Computed values

Ca4IrO6 (R-3c), (01-12) surface, ending in half a plane of Ca over O
functional: r²SCAN
azimuthally averaged tensile surface stress: 1.3 N/m

La2Fe2O7 (lanthanum iron oxide) (Fd-3m, cubic), (111) slab, terminated by 3 O, with LaFe3 beneath
functional: r²SCAN
work function φ: 4.46 eV

rutile GeO2 (P42/mnm, tetragonal), substitutional silicon impurity at the germanium site (Si_Ge)
functional: r2SCAN with HSE06 band edges
emission bandwidth at 300 K for electron capture by a center of charge +1: 0.60 eV

Sc5Sb4Te (Immm, orthorhombic), (010) slab, Sc5Sb4Te-terminated, with Sc5Sb4Te beneath
functional: r2SCAN+rVV10
perpendicular relaxation of the outermost scandium atoms away from the slab's central plane: -0.18 Å
perpendicular relaxation of the outermost antimony atoms away from the slab's central plane: 0.16 Å
perpendicular relaxation of the outermost tellurium atoms away from the slab's central plane: 0.19 Å

Ag2Zn2F7 (silver zinc fluoride) (Fd-3m, cubic), (110) slab, terminated by a half layer of F, with a half layer of AgZn, a half layer of F and AgZnF3 beneath
functional: r²SCAN
perpendicular relaxation of the outermost fluorine atoms away from the slab's central plane: -0.20 Å

Sr-Mg-Au compound SrMg4Au (Pmma, orthorhombic), (100) slab, terminated by a half layer of Mg, with Mg and Mg beneath
functional: r²SCAN
work function φ: 3.42 eV

Li8PbO6 (lithium lead oxide) (R-3, rhombohedral), native oxygen interstitial (O_i)
functional: r2SCAN with HSE06 band edges
full width at half maximum of the emission band at 300 K for hole capture at charge -2: 0.65 eV

YScO3 (yttrium scandium oxide) (P63cm, hexagonal), native oxygen interstitial (O_i)
functional: HSE06
ε(0/1+) − Ev: 0.56 eV
Ec − ε(0/1+): 4.31 eV
ε(2-/0) − Ev: 2.05 eV
Ec − ε(2-/0): 2.83 eV